First-principles data

Compound	Space group	Method	Volume per atom [Å3/atom]
B4 Hf1 Ta1	P6/mmm, hexagonal	r²SCAN	9.5
Mg1 S6 Zn5	P3m1, trigonal	r²SCAN	20.1
In1 K5 O2 S1	P4/mmm, tetragonal	SevenNet-l3i5 (machine-learned potential)	29.3
F6 Na1 Rb2 Tl1	R-3, rhombohedral	LDA	16.0